DFT results

We ran rev-vdW-DF2//r2SCAN+rVV10 on the etch reaction HfF4(s) + TMEDA(g) → HfF4(TMEDA)(g) (TMEDA = tetramethylethylenediamine) of HfF4 in its bulk form in C2/c (remark: only r2SCAN+rVV10 has a lab check's verdict) and found that its overall reaction energy per atom removed is 0.13 eV.
We ran HSE06-D3(BJ)//r2SCAN+rVV10 on the reaction Cu* + 2 Cl* + 2 HCOOH(g) → Cu vacancy + Cu(HCOO)2(g) + 2 HCl(g) at a top Cu atom (originally bonded to 4 Cl) on CuCl2(001) (1.67 nm² cell) (remark: r2SCAN+rVV10 missed its lab check on which materials etch; a lower magnetic state may exist; its electronic state is in doubt) and found that its overall reaction energy per atom removed is 3.94 eV.
When the reaction In* + 3 F* + 2 PMe3(g) → In vacancy + InF3(PMe3)2(g) at a top In atom (originally bonded to 6 F) on InF3(01-12) (1.17 nm² cell) is calculated with rev-vdW-DF2//r2SCAN+rVV10 (remark: not checked against measurements), the overall reaction energy per atom removed is 1.76 eV.
When the etch reaction 1/2 Ga2O3(s) + 3 HCl(g) + pyridine(g) → GaCl3(py)(g) + 1.5 H2O(g) (py = pyridine) of Ga2O3 in its bulk form in C2/m is calculated with RPBE//r2SCAN+rVV10 (remark: only r2SCAN+rVV10 has a lab check's verdict), the overall reaction energy per atom removed is -2.06 eV.
When the etch reaction CoCl2(s) + en(g) → CoCl2(en)(g) (en = ethylenediamine) of CoCl2 in its bulk form in R-3m is calculated with RPBE//r2SCAN+rVV10 (remark: only r2SCAN+rVV10 has a lab check's verdict), the overall reaction energy per atom removed is -0.71 eV.
When the etch reaction LaF3(s) + 2 NH3(g) → LaF3(NH3)2(g) of LaF3 in its bulk form in P-3c1 is calculated with ωB97M-V//r2SCAN+rVV10 (remark: only r2SCAN+rVV10 has a lab check's verdict), the overall reaction energy per atom removed is 2.92 eV.
When the reaction In* + 3 HCl(g) + PEt3(g) → In vacancy holding 3 H + InCl3(PEt3)(g) at a top In atom (originally bonded to 5 O) on In2O3 (bixbyite), (111) surface, no adsorbates (1.78 nm² cell) is calculated with rev-vdW-DF2//r2SCAN+rVV10 (remark: not checked against measurements; the last uptake includes an O atom's return to its site), the overall reaction energy per atom removed is -2.82 eV.
We ran RPBE//r2SCAN+rVV10 on the etch reaction MgCl2(s) + 2 CH3CN(g) → MgCl2(CH3CN)2(g) of MgCl2 in its bulk form in R-3m (remark: only r2SCAN+rVV10 has a lab check's verdict) and found that its overall reaction energy per atom removed is 0.07 eV.
We ran RPBE//r2SCAN+rVV10 on the reaction Al* + 3 F* + 3 HBr(g) → Al vacancy + AlBr3(g) + 3 HF(g) at a top Al atom (originally bonded to 5 F) on amorphous form of AlF3 (1.39 nm² cell) (remark: r2SCAN+rVV10 missed its lab check on which materials etch; one site of one small amorphous model) and found that its overall reaction energy per atom removed is 3.02 eV.
We ran RPBE//r2SCAN+rVV10 on the reaction Hf* + 4 Cl* + HNMe2(g) → Hf vacancy + HfCl3(NMe2)(g) + HCl(g) at a top Hf atom (originally bonded to 4 O and 3 Cl) on chlorinated (-111)-oriented slab of monoclinic HfO2 with 9.2 × 10¹⁴ chlorine atoms per cm² (1.31 nm² cell) (remark: r2SCAN+rVV10 missed its lab check on which materials etch; includes the strain of a crowded layer; may include a rearrangement of the surface) and found that its overall reaction energy per atom removed is -1.59 eV.
We ran RPBE//r2SCAN+rVV10 on the reaction Hf* + 4 F* + 4 Ga(NMe2)3(g) → Hf vacancy + Hf(NMe2)4(g) + 4 GaF(NMe2)2(g) at a top Hf atom (originally bonded to 6 F) on HfF4(100) (1.52 nm² cell) (remark: r2SCAN+rVV10 missed its lab check on which materials etch) and found that its overall reaction energy per atom removed is 2.37 eV.
When the reaction Al* + 3 F* + CH3CN(g) → Al vacancy + AlF3(CH3CN)(g) at a top Al atom (originally bonded to 3 O and 3 F) on F-terminated α-Al2O3(0001) (15.3 F/nm²) (1.37 nm² cell) is calculated with rev-vdW-DF2//r2SCAN+rVV10 (remark: not checked against measurements), the overall reaction energy per atom removed is 2.66 eV.
When the reaction Zr* + 4 F* + SiH4(g) → Zr vacancy + ZrHF3(g) + SiH3F(g) at a top Zr atom (originally bonded to already come out onto the surface, 6.4 Å from its site, and has 6 F) on m-ZrO2(-111) fluorinated to 18.0 F per nm² (in a rebuilt form of the surface, 1.33 nm² cell) is calculated with rev-vdW-DF2//r2SCAN+rVV10 (remark: r2SCAN+rVV10 missed its lab check on which materials etch; the surface has many rebuilt forms, and lower ones may exist; the surface is metastable, as it has a lower form), the overall reaction energy per atom removed is 3.11 eV.
We ran ωB97M-V//r2SCAN+rVV10 on the reaction Ni* + 2 Cl* + 2 NH3(g) → Ni vacancy + NiCl2(NH3)2(g) at a top Ni atom (originally bonded to 5 Cl) on (10-14) surface of NiCl2 (1.44 nm² cell) (remark: not checked against measurements; another spin state is close in energy) and found that its overall reaction energy per atom removed is 1.16 eV.
We ran ωB97M-V//r2SCAN+rVV10 on the etch reaction ZrF4(s) + 4 NH3(g) → Zr(NH2)4(g) + 4 HF(g) of ZrF4 in its bulk form in C2/c (remark: only r2SCAN+rVV10 has a lab check's verdict) and found that its overall reaction energy per atom removed is 7.73 eV.
We ran r2SCAN+rVV10 on the etch reaction YF3(s) + PMe3(g) → YF3(PMe3)(g) of YF3 in its bulk form in Pnma and found that its overall reaction energy per atom removed is 3.56 eV.